Simulation summary

According to DFT (r2SCAN), Ir₈Pt(100) surface in I4/mmm, tetragonal (d_slab = 4.1 Å) has a surface energy of 3.09 J/m².
According to DFT (PBEsol), BaCaCdSb2 in Cmc21 (remark: doubtful: the gap is so narrow that the bands may be inverted) has a CBM effective mass of 0.27 m0.
According to r2SCAN+rVV10, a sheet of CaI2 in R-3m (1 layer) has an E_vac − E_CBM of 2.68 eV.
According to hybrid DFT (HSE06), the Zr_Nb defect (next to 12 Nb, 1 Pd and 1 W) in Nb₆PdW in I4/mmm, tetragonal (1-in-24 replacement) has a near-Fermi-level density of states (DOS, window half-width ≈ 0.4 eV) of 0.636 states/eV per atom.
According to DFT (LDA), Ca₂Hf₃O₈ in C2/m, monoclinic (remark: doubtful) has a hole effective mass mh* harmonically averaged over directions of 1.855 m0.
According to DFT (PBEsol), bismuth on the aluminum site (site 1 of 7) in Al4Mo in Cm (8.33% Bi) has a near-Fermi-level density of states (DOS, window half-width ≈ 0.4 eV) of 0.321 states/eV per atom.
According to hybrid DFT (HSE06), Au₁₈Pd₁₃Pt₂ in P1, triclinic (closely spaced dopants) (remark: doubtful: it includes the strain energy of another functional's geometry) has a pair interaction energy (negative = attractive) of 0.031 eV.
According to DFT (r2SCAN), a neutral Sc interstitial in ScHfSb in P4/nmm (24-atom cell) has a near-Fermi-level density of states (DOS, window half-width ≈ 0.4 eV) of 0.783 states/eV per atom.